First-principles data

At the r2SCAN meta-GGA level, amorphous tungsten-tantalum-boron-nitrogen (53 at.% W, 5 at.% Ta, 37 at.% B and 5 at.% N) (remark: a learned potential made the glass; this method failed its lab check) shows a total thermal conductivity (100 K) of 1.82 W/(m K), a total thermal conductivity (150 K) of 2.56 W/(m K), a total thermal conductivity (200 K) of 3.27 W/(m K), a total thermal conductivity (250 K) of 3.96 W/(m K), a total thermal conductivity (400 K) of 6.05 W/(m K) and a total thermal conductivity (500 K) of 7.47 W/(m K). According to r2SCAN+rVV10, amorphous Ge20Se48Te32 (remark: a learned potential made the glass; this method failed its lab check; its conductivities tend to be low) has a Allen-Feldman thermal conductivity at 300 K of 0.127 W/(m K) and a thermal diffusivity at 300 K of 0.105 mm²/s. According to r2SCAN with HSE06's shift, amorphous germanium-selenium-sulfur (32 at.% Ge, 31 at.% Se and 37 at.% S) (remark: a learned potential made the glass) has a refractive index at 1550 nm of 2.207. At the r2SCAN meta-GGA level, amorphous Zr3Mo alloy (remark: a learned potential made the glass) shows a density of 7.199 g/cm³, a mean coordination of 12.633, a mean bond length of 3.134 Å and a formation energy of 0.139 eV/atom. At the r2SCAN+rVV10 level, amorphous arsenic-antimony-tellurium (34 at.% As, 8 at.% Sb and 58 at.% Te) (remark: a learned potential made the glass; this method failed its lab check; its conductivities tend to be low) shows a Allen-Feldman thermal conductivity (600 K) of 0.141 W/(m K). At the r2SCAN+rVV10 level, a-IZO (In:Zn = 67:33) (remark: a learned potential made the glass) shows a Cahill-Pohl minimum thermal conductivity at 300 K of 0.87 W/(m K), a Cahill-Pohl minimum thermal conductivity at high temperature of 0.97 W/(m K), a longitudinal speed of sound of 4.87 km/s and a transverse speed of sound of 2.39 km/s. At the r2SCAN+rVV10 level, a-B0.391C0.333N0.275:H (31 at.% H, density 2.721 g/cm³) (remark: a learned potential made the glass; the glass is under strong stress) shows a harmonic heat capacity (100 K) of 0.108 J/(g K), a harmonic heat capacity (150 K) of 0.262 J/(g K), a harmonic heat capacity (200 K) of 0.448 J/(g K), a harmonic heat capacity (250 K) of 0.650 J/(g K), a harmonic heat capacity (300 K) of 0.853 J/(g K) and a harmonic heat capacity (400 K) of 1.22 J/(g K). At the r2SCAN+rVV10 level, amorphous germanium-sulfur (32 at.% Ge and 68 at.% S) (remark: a learned potential made the glass; this method failed its lab check; its conductivities tend to be low) shows a Allen-Feldman thermal conductivity (100 K) of 0.162 W/(m K), a Allen-Feldman thermal conductivity (150 K) of 0.184 W/(m K), a Allen-Feldman thermal conductivity (200 K) of 0.197 W/(m K), a Allen-Feldman thermal conductivity (250 K) of 0.204 W/(m K), a Allen-Feldman thermal conductivity (400 K) of 0.214 W/(m K) and a Allen-Feldman thermal conductivity (500 K) of 0.217 W/(m K).